Calculated properties

Zn3HgCdS5 [R3m]
functional: Stillinger-Weber (force field)
remark: without LO-TO splitting
highest-frequency Γ mode without LO–TO splitting: 453 cm⁻¹

AgCuSb [P4/nmm]
functional: hybrid DFT (HSE06)
remark: without LO-TO splitting
highest-frequency Γ mode without LO–TO splitting: 170 cm⁻¹